Simulation summary

We ran HISS on H-containing B_Si complex near the SiO2/Si(001) interface (model no. 2) (8.0 angstroms inside the silicon from interface 1) (remark: one site in one model; shallow levels aren't counted) and found that its most stable charge state over the full Si bandgap is 0.00 e.